First-principles data

Task: estimate the DFT-r2SCAN result for a neutral Mg vacancy in Mg2Ga9Al (P4/mmm) (24-atom cell, from the pure elements).
Answer: ΔEf 0.5 eV

Task: estimate the DFT-r2SCAN result for a neutral Mo vacancy (site 2 of 8) in WMo9Ge4Si2 (P1) (32-atom cell, from the pure elements).
Answer: ΔEf 1.2 eV

Q: What does DFT-HSE06 give for a neutral Ta vacancy (next to 2 Mo, 2 Ta and 4 W) in Ta3W3Mo2 (Amm2) (32-atom cell, from the pure elements) (remark: doubtful: it includes the strain energy of another functional's geometry)?
A: The ΔEf is 4.8 eV.

Q: What does vdW-DF2 give for a neutral oxygen-site vacancy (V_O) (site 2 of 6) in monoclinic CdSnO2 (Pm) (pure-element reservoirs, 24-atom supercell)?
A: The ΔEf is 3.3 eV.

Q: What does DFT-HSE06 give for a neutral gold-site vacancy (V_Au) in monoclinic Rb4AuICl2 (P2/m) (pure-element reservoirs, 32-atom supercell) (remark: doubtful: it includes the strain energy of another functional's geometry)?
A: The ΔEf is 0.7 eV.

Task: estimate the MACE-MPA-0 (machine-learned potential) result for a neutral bismuth-site vacancy (V_Bi) (site 2 of 2) in rhombohedral La8Bi4SbTe3 (R-3m) (pure-element reservoirs, 32-atom supercell).
Answer: ΔEf 3.3 eV

Q: What does r2SCAN+D3(BJ)-ATM give for a neutral Ti vacancy (next to 2 Al, 2 Mo and 8 Ti) in Ti4MoAl3 (Cm) (32-atom cell, from the pure elements)?
A: The ΔEf is 2.7 eV.

Q: What does SevenNet-l3i5 (machine-learned potential) give for a neutral Se-on-Pt antisite (site 3 of 4) in TiPt4Se8Te2 (P3m1) (45-atom cell, from the pure elements) (remark: doubtful: it includes the strain energy of another functional's geometry)?
A: The ΔEf is 1.5 eV.

Task: estimate the DFT-r2SCAN result for a neutral silver-site vacancy (V_Ag) (site 1 of 3) in monoclinic MgPd6Ag5 (C2/m) (pure-element reservoirs, 36-atom supercell).
Answer: ΔEf 1.4 eV

Q: What does LAK give for neutral interstitial iridium (Ir_i) in hexagonal YIr6Ge3Si (P-6m2) (pure-element reservoirs, 33-atom supercell) (remark: doubtful: it includes the strain energy of another functional's geometry)?
A: The ΔEf is 4.9 eV.

Task: estimate the r2SCAN+D3(BJ)-ATM result for a neutral sulfur-site vacancy (V_S) (site 6 of 6) in trigonal Hg5ZnS6 (P3m1) (pure-element reservoirs, 36-atom supercell).
Answer: ΔEf 1.3 eV

Q: What does DFT-r2SCAN give for a neutral H interstitial in Ti6GaSn2 (P31m) (27-atom cell, from the pure elements)?
A: The ΔEf is -0.7 eV.

Q: What does DFT-PBEsol give for a neutral Cu vacancy in YCu3Al2 (P6/mmm) (36-atom cell, from the pure elements)?
A: The ΔEf is 1.5 eV.

Q: What does PET-MAD-S 1.6 (machine-learned potential) give for neutral interstitial tin (Sn_i) in monoclinic SnSi2 (P2/m) (24-atom simulation cell, Si-rich chemical potentials)?
A: The ΔEf is 2.9 eV.

Task: estimate the DFT-r2SCAN result for a neutral gallium-site vacancy (V_Ga) (next to 1 N) in orthorhombic Ga6NP5 (C222) (pure-element reservoirs, 24-atom supercell).
Answer: ΔEf 4.3 eV

Task: estimate the r2SCAN+rVV10 result for a neutral Ga vacancy (site 1 of 2) in MnGa2O4 (I-4) (35-atom cell, from the pure elements).
Answer: ΔEf 6.0 eV

Task: estimate the PET-MAD-S 1.6 (machine-learned potential) result for neutral interstitial silver (Ag_i) in tetragonal Pd2AgSn (P4/mmm) (pure-element reservoirs, 32-atom supercell) (remark: doubtful: a label or description may not fit the structure that was computed).
Answer: ΔEf 3.1 eV

Task: estimate the DFT-r2SCAN result for a neutral ruthenium antisite on the niobium site (Ru_Nb) in cubic ZrNbRu2 (Fm-3m) (pure-element reservoirs, 32-atom supercell).
Answer: ΔEf 0.6 eV

Task: estimate the DFT-r2SCAN result for a neutral copper-site vacancy (V_Cu) (11-fold site) in hexagonal Cu7Zn2 (P-62m) (27-atom simulation cell, Zn-rich chemical potentials).
Answer: ΔEf 0.9 eV

Task: estimate the DFT-r2SCAN result for a neutral sulfur-site vacancy (V_S) (next to 1 Cu, 2 In and 1 Sn) in orthorhombic AgCuIn2Sn2S8 (Imm2) (pure-element reservoirs, 28-atom supercell) (remark: doubtful: it includes the strain energy of another functional's geometry).
Answer: ΔEf 2.3 eV

Q: What does PET-OMAD-S (machine-learned potential) give for a neutral iridium-site vacancy (V_Ir) (site 3 of 4) in tetragonal Ti2Ir9Ni (P4/mmm) (pure-element reservoirs, 48-atom supercell)?
A: The ΔEf is 2.4 eV.

Q: What does r2SCAN+rVV10 give for a neutral S vacancy (site 2 of 7) in Mo3ReS7Te (Pm) (24-atom cell, from the pure elements)?
A: The ΔEf is 3.6 eV.

Task: estimate the DFT-r2SCAN result for a neutral aluminum antisite on the platinum site (Al_Pt) in hexagonal Ti2PtAl3 (P63/mmc) (pure-element reservoirs, 36-atom supercell) (remark: doubtful).
Answer: ΔEf 2.3 eV

Task: estimate the rVV10 result for a neutral tantalum antisite on the platinum site (Ta_Pt) (site 1 of 2) in monoclinic TaSnPt2Se8 (Pm) (pure-element reservoirs, 24-atom supercell).
Answer: ΔEf -0.7 eV